Calculated properties

ZrPtGe (F-43m), (110) surface, 10.8 Å film by PBE -> ionization potential 3.96 eV
Hf4C3N (Pm-3m) by revTPSS -> density of states N(E) averaged over approximately EF ± 0.4 eV 0.192 states/eV per atom
Mo2 W1(001) surface (#63), film thickness 6.7 Å by PBEsol -> surface energy γ 3.35 J/m²
CuPt-ordered InGaSb2(11-20) surface, film thickness 4.5 Å by LDA -> electron affinity χ 3.98 eV
As3 Be2 P1 Si2 (#6) by rVV10 -> density of states N(E) averaged over approximately EF ± 0.4 eV 0.076 states/eV per atom
Ge1 S4 Sb2 (#160), O_i[0] center, vs. pure elements, 28 atoms/cell by r2SCAN+rVV10 -> defect formation enthalpy ΔHf -1.45 eV
half-Heusler YPtBi(110) surface, film thickness 4.8 Å by MACE-MPA-0+D3(BJ) (machine-learned potential) -> surface energy γ 1.27 J/m²
1T-PtSe2 (#164), I_Se center, substitution level 1/18 by PBE+D3(BJ) -> lattice parameter a 3.787 Å, unit cell dimension c 4.913 Å, mean dopant-site bond length (CN = 3) 2.695 Å, relative change in mean atomic volume 2.664 %